DFT results

When S at the fcc Rh Σ5 (310)[001] symmetric tilt GB (one solute atom per 0.91 nm²) is calculated with r2SCAN (remark: not checked against measurements), the E_seg^FS (substitutional site in bulk Rh → most stable site on either fracture surface, negative = bound) is -4.03 eV.